| compound | space group | case | method | remark | result |
|---|---|---|---|---|---|
| Ru2PtGa3 | Cmmm | (010) surface, 12.7 Å film | r2SCAN | - | average nearest-neighbor distance 2.580 Å; z_max − z_min of the slab's atomic positions 10.95 Å; smallest interatomic separation 2.520 Å |
| trigonal NbSn3S7Se | No. 156 | Ga_Sn (site 3 of 3), sublattice concentration 1/9 | r2SCAN+SOC | - | density of states within about 0.4 eV of the Fermi energy 0.375 states/eV per atom |
| tetragonal Mg2YAu2 | No. 139 | Cu_Au, sublattice concentration 1/10 | r2SCAN | - | density of states within about 0.4 eV of the Fermi energy 0.508 states/eV per atom |
| Ba5LaO6 | C2/m | neutral Ba vacancy (site 2 of 3), 36-atom cell, from the pure elements | HSE06 | doubtful: it includes the strain energy of another functional's geometry | formation energy E_f 0.4 eV |
| orthorhombic Y2ScN3 | No. 36 | neutral V_Y, 36-atom host supercell, chemical potentials taken from the elemental phases | AM05 | doubtful: it includes the strain energy of another functional's geometry | formation energy E_f 8.8 eV |
| hexagonal Zr5Si4 | No. 193 | - | r2SCAN+SOC | - | density of states within about 0.4 eV of the Fermi energy 0.481 states/eV per atom |
| Pb2SnS2Te | P-3m1 | (10-10) surface, 3.7 Å film | HSE06 | doubtful: the cell's symmetry or starting geometry may have kept it from a lower structure | surface formation energy 0.4 J m⁻² |
| cubic YbPtSb | No. 216 | (110) surface plane, slab thickness = 11.5 Å | r2SCAN | - | average nearest-neighbor distance 2.759 Å; z_max − z_min of the slab's atomic positions 9.476 Å; smallest interatomic separation 2.697 Å |